1. β-gallium(III) oxide (space group C2/m), defect pair of a hafnium-on-gallium substitution and a gallium-site vacancy, charge 0, spin 1, on the Ga site with 4 O at a mean 1.84 Å and the Ga site with 4 O at a mean 1.84 Å, about C2h symmetry, nucleus: Ga with 6 O at 1.92 to 2.08 Å, 1.98 Å from the atom with the most spin, mean of 4 alike: r²SCAN on HSE06 geometries (remark: the isotropic part lacks core polarization; in a test radical the isotropic part was over 25% off the all-electron value) Fermi contact term for ⁶⁹Ga -44.2 MHz, dipolar hyperfine coupling T(⁶⁹Ga) (A∥ = A_iso + 2T) -0.35 MHz
2. wurtzite GaN (space group P63mc), As on N's site next to Mg on Ga's site, charge 0, spin 1/2, about C3v symmetry, nucleus: Ga with 4 N at 1.94 to 1.95 Å, 4.64 Å from the atom with the most spin, mean of 6 alike: HSE06 (remark: the isotropic part lacks core polarization) Fermi contact term for ⁶⁹Ga -4.44 MHz, dipolar hyperfine coupling T(⁶⁹Ga) (A∥ = A_iso + 2T) 0.81 MHz
3. zinc-blende GaAs (space group F-43m), Ga on As's site next to Ga on As's site, charge -1, spin 1/2, about C1 symmetry, nucleus: Ga with 3 As at 2.45 Å and 1 Ga at 2.55 Å, 2.55 Å from the atom with the most spin: HSE06 (remark: sensitive to the k-mesh; the isotropic part lacks core polarization) Fermi contact term for ⁶⁹Ga 269 MHz, dipolar hyperfine coupling T(⁶⁹Ga) (A∥ = A_iso + 2T) 61.5 MHz
4. zinc-blende gallium phosphide (space group F-43m), technetium-on-gallium substitution, charge -1, spin 1/2, about C3v symmetry, nucleus: Ga with 4 P at 2.34 to 2.36 Å, 3.79 Å from the atom with the most spin, mean of 3 alike: DD-PBE0 on HSE06 geometries (remark: rough, as it's sensitive to the k-mesh; the isotropic part lacks core polarization) Fermi contact term for ⁶⁹Ga -19.9 MHz, dipolar hyperfine coupling T(⁶⁹Ga) (A∥ = A_iso + 2T) -1.37 MHz